1. ScIn3S6 (R3): r2SCAN+rVV10 lattice thermal conductivity along the a axis at 300 K from the Boltzmann transport equation with r2SCAN 2.83 W/mK, BTE-calculated b-direction phonon thermal conductivity κph at 300 K in r2SCAN 2.83 W/mK, lattice thermal conductivity along the c axis at 300 K (BTE, r2SCAN) 3.36 W/mK, Λ50 at 300 K (phonon BTE, r2SCAN) 62.2 nm, directionally averaged lattice thermal conductivity κl at 300 K for a monoisotopic composition (Peierls–Boltzmann equation, r2SCAN) 3.01 W/mK, four-phonon (4ph) share of scattering among the phonons responsible for heat transport at 300 K from the Peierls–Boltzmann equation in r2SCAN 7.0 %
2. ordered Sn0.25Ge0.75Te (R3m): r2SCAN+rVV10 lattice thermal conductivity along the a axis at 300 K from the Boltzmann transport equation with r2SCAN 2.51 W/mK, BTE-calculated b-direction phonon thermal conductivity κph at 300 K in r2SCAN 2.51 W/mK, lattice thermal conductivity along the c axis at 300 K (BTE, r2SCAN) 2.03 W/mK, Λ50 at 300 K (phonon BTE, r2SCAN) 10.4 nm, directionally averaged lattice thermal conductivity κl at 300 K for a monoisotopic composition (Peierls–Boltzmann equation, r2SCAN) 2.38 W/mK, four-phonon (4ph) share of scattering among the phonons responsible for heat transport at 300 K from the Peierls–Boltzmann equation in r2SCAN 14.0 %
3. ordered CuIn0.5Ga0.5Te2 (I-4): r2SCAN+rVV10 lattice thermal conductivity along the a axis at 300 K from the Boltzmann transport equation with r2SCAN 8.75 W/mK, BTE-calculated b-direction phonon thermal conductivity κph at 300 K in r2SCAN 8.75 W/mK, lattice thermal conductivity along the c axis at 300 K (BTE, r2SCAN) 8.17 W/mK, Λ50 at 300 K (phonon BTE, r2SCAN) 158.7 nm, directionally averaged lattice thermal conductivity κl at 300 K for a monoisotopic composition (Peierls–Boltzmann equation, r2SCAN) 8.68 W/mK, four-phonon (4ph) share of scattering among the phonons responsible for heat transport at 300 K from the Peierls–Boltzmann equation in r2SCAN 15.7 %
4. Ba3Rh(CN)3 (P6_3/m): r2SCAN lattice thermal conductivity along the a axis at 300 K from the Boltzmann transport equation with r2SCAN 1.48 W/mK, BTE-calculated b-direction phonon thermal conductivity κph at 300 K in r2SCAN 1.48 W/mK, lattice thermal conductivity along the c axis at 300 K (BTE, r2SCAN) 2.59 W/mK, Λ50 at 300 K (phonon BTE, r2SCAN) 33.1 nm, directionally averaged lattice thermal conductivity κl at 300 K for a monoisotopic composition (Peierls–Boltzmann equation, r2SCAN) 1.85 W/mK, four-phonon (4ph) share of scattering among the phonons responsible for heat transport at 300 K from the Peierls–Boltzmann equation in r2SCAN 31.0 %
5. K4CdAs2 (R-3m): r2SCAN+rVV10 lattice thermal conductivity along the a axis at 300 K from the Boltzmann transport equation with r2SCAN 1.30 W/mK, BTE-calculated b-direction phonon thermal conductivity κph at 300 K in r2SCAN 1.30 W/mK, lattice thermal conductivity along the c axis at 300 K (BTE, r2SCAN) 1.12 W/mK, Λ50 at 300 K (phonon BTE, r2SCAN) 18.7 nm, directionally averaged lattice thermal conductivity κl at 300 K for a monoisotopic composition (Peierls–Boltzmann equation, r2SCAN) 1.25 W/mK, four-phonon (4ph) share of scattering among the phonons responsible for heat transport at 300 K from the Peierls–Boltzmann equation in r2SCAN 9.8 %
6. CuSbS (Pnma): r2SCAN (remark: without scattering by electrons) lattice thermal conductivity along the a axis at 300 K from the Boltzmann transport equation with r2SCAN 3.56 W/mK, BTE-calculated b-direction phonon thermal conductivity κph at 300 K in r2SCAN 6.13 W/mK, lattice thermal conductivity along the c axis at 300 K (BTE, r2SCAN) 3.29 W/mK, directionally averaged lattice thermal conductivity κl at 300 K for a monoisotopic composition (Peierls–Boltzmann equation, r2SCAN) 4.35 W/mK, r2SCAN-BTE phonon thermal conductivity at 300 K, maximised over all directions 6.13 W/mK
7. Y2HgO4 (C2/m): r2SCAN lattice thermal conductivity along the a axis at 300 K from the Boltzmann transport equation with r2SCAN 5.17 W/mK, BTE-calculated b-direction phonon thermal conductivity κph at 300 K in r2SCAN 5.12 W/mK, lattice thermal conductivity along the c axis at 300 K (BTE, r2SCAN) 4.89 W/mK, Λ50 at 300 K (phonon BTE, r2SCAN) 44.4 nm, directionally averaged lattice thermal conductivity κl at 300 K for a monoisotopic composition (Peierls–Boltzmann equation, r2SCAN) 4.81 W/mK, four-phonon (4ph) share of scattering among the phonons responsible for heat transport at 300 K from the Peierls–Boltzmann equation in r2SCAN 6.9 %